{"formula": "InGaZnO4 quenched into the amorphous state at 3 K ps⁻¹", "case": "Ga atom (with a share of the trapped electrons; neighbours O at 1.93, 2.02, 2.04 and 2.09 Å; nearest metal In at 2.76 Å; 3.01 Å from the defect) at interstitial H (charge -1; as a hydroxyl; nearest metals Zn at 2.3 Å, Zn at 2.5 Å, In at 2.6 Å, In at 2.6 Å and Ga at 3.0 Å)", "xc": "r2SCAN", "remark": "such values missed their lab check; a learned potential made the glass; it may ionize in a larger cell; metals trap two of the electrons, and in HSE06 such forms are almost never as stable as charge +1", "C_Q (e²qQ/h) of ⁷¹Ga [MHz]": -14.0, "EFG asymmetry parameter η": 0.72}